DFT results

According to HISS, AgMnO2 in C2/m ((100) in-plane biaxial strain of -1%) (remark: not the ground state) has a volume of 12.5 Å³/atom. According to r2SCAN, Mo2W5 in R-3m (cell parameters taken from Ta2W5) has a mean distance to the nearest neighbour of 2.768 Å and a mean distance from the Mo site to its 8 nearest neighbours of 2.772 Å. According to r2SCAN, Sr2C3 in Pnnm has a hole mass (harmonic mean over directions) of 1.488 m_e. According to PET-OMat-S (machine-learned potential), Cs3AgMoWO8 in P3m1 (remark: without LO-TO splitting) has a highest zone-center phonon of 873 cm-1.